First-principles data

At the DFT (LDA) level, the (11-20) facet of hexagonal scandium monosulphide [P6_3/mmc, no. 194] (9.0 Å thick) (remark: doubtful: it includes the strain energy of another functional's geometry) shows a γ_surf of 1.4 J/m^2. According to DFT-r2SCAN, the (001) facet of cubic NiSbTe [P2_13, no. 198] (6.3 Å thick) has a γ_surf of 0.5 J/m^2. At the MACE-MPA-0 (machine-learned potential) level, the (001) surface of Ta5Ru6Pt [Immm] (12.7 Å film) shows a γ_surf of 2.6 J/m^2. At the HISS level, the (10-10) surface of YPt2Sn [P63/mmc] (11.7 Å film) (remark: doubtful: it includes the strain energy of another functional's geometry) shows a γ_surf of 1.8 J/m^2. At the DFT-HSE06 level, the (100) facet of tetragonal Ge2MgSrZn [I-4m2, no. 119] (10.9 Å thick) (remark: doubtful: it includes the strain energy of another functional's geometry) shows a γ_surf of 0.9 J/m^2. At the r²SCAN+SOC level, the (100) facet of tetragonal Cu2LaP2 [I4/mmm, no. 139] (11.6 Å thick) shows a γ_surf of 1.2 J/m^2. According to DFT-HSE06, the (11-20) facet of trigonal Ag2PdY3 [P-3m1, no. 164] (10.0 Å thick) (remark: doubtful: it includes the strain energy of another functional's geometry) has a γ_surf of 1.0 J/m^2. At the TM level, the (10-10) surface of CrIr2 [P-62m] (6.2 Å film) (remark: doubtful: it includes the strain energy of another functional's geometry) shows a γ_surf of 3.1 J/m^2. According to PET-OMat-S (machine-learned potential), the (010) facet of orthorhombic FePt3V2 [Cmmm, no. 65] (17.0 Å thick) (remark: not the ground state) has a γ_surf of 2.4 J/m^2. At the DFT-PBEsol level, the (100) surface of Hf2TiN3 [P21/m] (16.2 Å film) shows a γ_surf of 2.9 J/m^2. According to r²SCAN+D3(BJ), the (101) facet of tetragonal Rh5SiZn4 [P4/mmm, no. 123] (5.8 Å thick) has a γ_surf of 2.6 J/m^2. At the PET-OMat-S (machine-learned potential) level, the (11-20) facet of rhombohedral Co4CuPt2 [R-3m, no. 166] (5.2 Å thick) shows a γ_surf of 2.1 J/m^2. According to rigid-ion Morse (force field), the (10-10) facet of NiAs-type baria [P6_3/mmc, no. 194] (13.0 Å thick) has a γ_surf of 0.8 J/m^2. According to SOGGA, the (010) surface of Pd6NiAl2 [Fmmm] (10.3 Å film) (remark: doubtful: it includes the strain energy of another functional's geometry) has a γ_surf of 1.8 J/m^2. According to PET-OMAD-S (machine-learned potential), the (11-20) surface of BaPdGe2 [R-3m] (4.3 Å film) has a γ_surf of 0.8 J/m^2. At the DFT-r2SCAN level, the (100) facet of double perovskite CuO6OsSr2 (8.0 Å thick) shows a γ_surf of 1.0 J/m^2.